Computed values

MoCl5 adsorbed on Mo(321) precovered with 7.2 Cl per nm², 1.11 nm² cell by rev-vdW-DF2 (remark: the layer rearranges into a higher form than its reference, and a lower one may exist) -> shortest bond from adsorbate Mo to surface Mo 2.78 Å, shortest bond from adsorbate Cl to surface Mo 2.45 Å, longest Mo-Cl bond length within the adsorbate 2.63 Å